Calculated properties

## CaAu3Si2 [P6/mmm]
r²SCAN results
calculated VBM–CBM gap: 0.00 eV

## Ag2 Ba1 Se4 Si1 [I-42m]
HSE06 results
calculated minimum direct energy gap: 1.84 eV

## K1 Si2 Zn2 [I4/mmm]
GGA-PBE results
ΔEf: 0.00 eV atom⁻¹

## rock-salt CoO [Fm-3m], transition: Néel
r2SCAN+U fit to orders results
θCW (fit to energies of magnetic configurations): -198 K
spin-wave bandwidth from exchange constants fitted to magnetic orderings: 68 meV
magnon velocity from energy mapping: 19.7 km s⁻¹
observed: Curie-Weiss temperature = -330 K (MgO type)

## K2 Ni1 Sb2 [Cmmm]
r²SCAN results
density: 4.17 g/cc
signed distance to the hull of all other phases (positive above): 136 meV per atom
E_coh: 2.62 eV atom⁻¹
Fermi-level density of states: 0.53 per eV per atom

## B4 Mo1 Ta5 [Pmmm]
GGA-PBE results
atomic volume: 12.6 Å³ per atom

## BaI2 [P4/nmm]
G0W0 with spin-orbit coupling results
calculated VBM–CBM gap: 4.57 eV

## Fe1 Ge2 Ru4 Zr1 [I41/amd]
r2SCAN+rVV10 results
atomic volume: 14.1 Å³ per atom